Task: estimate the rev-vdW-DF2 result for Ru(dmpd) adsorbed on Ru(0001) (dmpd: 2,4-dimethylpentadienyl).
Answer: d_min(Ru_ads-Ru_surf) 2.30 Å, shortest C-Ru distance (adsorbate C, surface Ru) 2.23 Å, longest Ru–C bond in the adsorbed species 2.22 Å, maximum C-C bond length within the adsorbate 1.51 Å and carbon–hydrogen bond length in the adsorbate 1.14 Å